First-principles data

According to RPBE on rescaled r²SCAN geometries, a free-standing 3.14 nm thick (001) film of IrSi (space group Pnma) (40 atomic layers, both faces Si-terminated and cut 0.89 Å above the next Ir layer, 300 K, current along [010]) (remark: not checked against measurements) has a G_ball/W (ΔEF = -0.2 eV) of 22.0 G₀/nm, a G_ball/W (ΔEF = -0.1 eV) of 25.3 G₀/nm, a G_ball/W (ΔEF = +0.1 eV) of 25.6 G₀/nm and a G_ball/W (ΔEF = +0.2 eV) of 24.4 G₀/nm.